Calculated properties

Calculations on a neutral B interstitial in Nb₅B₂As in Fmmm, #69 (32-atom supercell, referenced to the pure elements) with DFT (r2SCAN) yield a defect formation energy of 2.4 eV.
With PET-OMat-S (machine-learned potential), we obtain for a neutral Se vacancy (site 2 of 4) in Pt5SSe4Te5 in P3m1 (45-atom cell, from the pure elements) (remark: doubtful: it includes the strain energy of another functional's geometry) a defect formation energy of 1.3 eV.